Q: What does r2SCAN+rVV10 give for a (001)-oriented BiYNa₂Te₄ surface (P2/m)?
A: The surface energy γ is 0.44 J m-2.

Task: estimate the HSE06 with spin-orbit coupling result for MgBaSbF (P4/nmm).
Answer: computed E_gap 1.53 eV

Task: estimate the r²SCAN result for GaRh₅Nb₅Ge₄ (I4̄).
Answer: mean atomic volume 17.5 Å³ per atom

Task: estimate the r2SCAN+rVV10 result for a (100)-oriented SnHg₂Se₄ surface (I4̄).
Answer: surface energy γ 0.55 J m-2

Q: What does r2SCAN, harmonic give for AlRe₂Mg (P4mm)?
A: The lowest Γ-point optical phonon frequency (r2SCAN, negative if imaginary) is 191 cm⁻¹, the highest Γ-point phonon frequency without LO-TO splitting (r2SCAN) is 369 cm⁻¹, the lowest r2SCAN vibrational frequency among modes that double the unit cell (negative for an imaginary mode) is 65 cm⁻¹, the phonon ω_min (r2SCAN, negative if imaginary, else 0) is 0 cm⁻¹, the highest lattice vibrational frequency from the r2SCAN meta-GGA is 395 cm⁻¹ and the average phonon frequency ⟨ω⟩ calculated with r2SCAN is 228 cm⁻¹.

Q: What does G0W0 with spin-orbit coupling give for HgNa₂Te (Fm3̄m)?
A: The computed E_gap is 1.54 eV.

Task: estimate the r²SCAN result for Zr₂Hf₄KN₇ (R3̄m).
Answer: proportion of the equilibrium particle surface occupied by the dominant facet type 58 %, elongation of the Wulff polyhedron 1 and sphericity Ψ of the equilibrium particle shape 0.69

Q: What does an estimate of Ce³⁺'s light (r2SCAN+U ΔSCF and a learned potential's force constants, scaled to measurement) give for cubic YOF (F-43m)?
A: The estimated photon energy of 5d → 4f emission from trivalent cerium is 3.33 eV.

Task: estimate the r2SCAN+rVV10 result for PtBaSb (P6̄m2).
Answer: net magnetization 0.00 μB per atom

Q: What does r2SCAN+rVV10 give for Na₃KGe₁₂P₁₂ (P4/m)?
A: The ΔHf is -0.17 eV atom⁻¹.

Q: What does r²SCAN give for NaNi2AlO6 (C2/m)?
A: The shear modulus μ is 46 GPa and the elastic modulus is 116 GPa.

Task: estimate the r²SCAN result for Al₇Cd₃B₁₂ (P3m1).
Answer: calculated density 4.64 g/cc, signed distance to the hull of all other phases (positive above) 32 meV/atom, cohesive energy 4.69 eV atom⁻¹ and Fermi-level density of states 0.17 per eV per atom

Q: What does r²SCAN give for V₈Sn₂GdSbO₂₈ (P1̄) (remark: the magnetic order is undecided)?
A: The maximum local moment m_max is 6.85 Bohr magnetons, the saturation magnetization is 0.12 T and the lowest energy among non-FM spin configurations, referenced to FM is 0.0 meV per magnetic atom.

Q: What does r²SCAN give for Ga₂La₆Ge (P6̄2m)?
A: The calculated density is 6.27 g/cc, the signed distance to the hull of all other phases (positive above) is 14 meV/atom, the cohesive energy is 4.26 eV atom⁻¹ and the Fermi-level density of states is 0.77 per eV per atom.

Q: What does r²SCAN give for TlPt₈Mg₇ (P4/mmm)?
A: The ΔHf is -0.81 eV atom⁻¹.

Task: estimate the GGA-PBEsol result for Ac₆N₅F (C2/m).
Answer: bulk elastic modulus 104 GPa